{"compound": "TaRuRhZn", "space_group": "F-43m", "method": "r2SCAN meta-GGA", "plasma frequency [eV]": 1.87, "rms electron group velocity at EF [×10⁵ m/s]": 4.84, "ρλ [×10⁻¹⁶ Ω m²]": 72.3}
{"compound": "PtY6O12", "space_group": "R-3, rhombohedral", "method": "r2SCAN meta-GGA", "DOS(EF) [per eV per atom]": 0.21}
{"compound": "RbTl2NbO4", "space_group": "Pmn21", "method": "r2SCAN+rVV10", "average net Bader charge per Rb atom [e]": 0.84, "average net Bader charge per Tl atom [e]": 0.69, "average net Bader charge per Nb atom [e]": 2.64, "average net Bader charge per O atom [e]": -1.22}
{"compound": "MgTeO3·6H2O", "space_group": "R3, rhombohedral", "method": "r2SCAN+rVV10 shifted to the HSE06 gap", "energy at which direct absorption first reaches 1 per micrometre [eV]": 5.88, "theoretical blueshift of the absorption onset from the bandgap [eV]": 0.09, "energy at which direct absorption first reaches 10 per micrometre [eV]": 5.88, "optical absorption coefficient for vertical transitions at a wavelength of 589 nm [per μm]": 0.00, "ideal solar conversion efficiency of a 0.5 micron thick PV cell without phonon-assisted absorption [%]": 0.0}